Simulation summary

We ran rev-vdW-DF2 on an ordered monolayer of the thiol C2H6S (R-SH → RS* + ½ H2, R = ethyl) on adsorbate-free Au(111) surface (4.58 molecules per nm², 1 per cell) (remark: not checked against measurements; without the metal adatoms that real thiolates bind; without the herringbone reconstruction) and found that its ΔE_rxn per molecule (vs uncoated surface + gas, negative if favourable) is -0.68 eV and its monolayer formation energy per unit area from the uncoated surface and the gas (negative if favourable) is -3.1 eV/nm².